Calculated properties

We ran ωB97M-V/C-PCM//B3LYP-D4 on the aqueous cleavage of the Ge-Ge bond of GeH2(GeH3)-GeH3 (a cluster model of germanium) by F⁻ (3 further explicit waters, etchant at 1 mol/L, direct path with no adduct) (remark: this method missed its lab check) and found that its ΔG of the reactant complex vs. separated reactants (25 °C) is 48.2 kJ mol⁻¹, its ΔG(INT) relative to isolated reactants (bond cleaved, new group on central atom, T = 25 °C) is 131.5 kJ mol⁻¹, its free energy of the second transition state (Ge–O bond formation and hydrogen transfer) with respect to the isolated reactants at 25 °C is 148.0 kJ mol⁻¹ and its relative Gibbs energy of the post-reaction complex (25 °C, separated reactants as zero) is 71.1 kJ mol⁻¹. When an O atom (bonded to 2 Ga and 1 Zn; 2.96 Å from the defect) at interstitial H (charge -1; as a hydroxyl; nearest metals Zn at 2.4 Å, Zn at 2.5 Å, Zn at 2.6 Å, In at 2.6 Å and Ga at 2.8 Å) in InGaZnO$_4$ in the amorphous state is calculated with r²SCAN (remark: such values missed their lab check; a learned potential made the glass; it may ionize in a larger cell; metals trap two of the electrons, and in HSE06 such forms are almost never as stable as charge +1), the ¹⁷O C_Q is 5.00 MHz and the electric-field-gradient (EFG) asymmetry η is 0.67. We ran transition-state theory on rev-vdW-DF2 on r²SCAN+rVV10 geometries on one triplet O2 molecule in hydrogenated amorphous carbon (a-C:H) with 36% H (modelled as C96H54) (remark: not checked against measurements; the glass is a bond-switching model; the search can miss sites where the gas takes an electron or reacts; uncertain by an order of magnitude or more; a real film may be far more permeable; in some cells a lower path may be missing, or another electronic state may be lower, or the top is approximate, as no saddle converged) and found that its common logarithm of the infinite-dilution permeability in mol m⁻¹ s⁻¹ Pa⁻¹ at T = 200 °C (median of 5 supercells) is -29.1 and its common logarithm of the infinite-dilution permeability in mol m⁻¹ s⁻¹ Pa⁻¹ at T = 400 °C (median of 5 supercells) is -24.9. We ran PBEsol on HSE06 geometries on a vacancy of Hf next to a vacancy of O in HfO2 (space group Pca21) (charge -3, spin 1/2, on the O site with 3 Hf at a mean 2.10 Å, about C1 symmetry, nucleus: O with 3 Hf at 2.05 to 2.16 Å, 2.11 Å from the atom with the most spin) (remark: the electron may be partly the host's own) and found that its ¹⁷O hyperfine coupling (A$_{xx}$ + A$_{yy}$ + A$_{zz}$)/3 is -8.96 MHz, its electron–nuclear dipolar coupling constant T for ¹⁷O (A∥ = A$_{iso}$ + 2T) is -1.25 MHz, its oxygen-17 quadrupole coupling constant (QCC) is 2.07 MHz and its net spin within the atom's Voronoi cell is 0.035 electrons.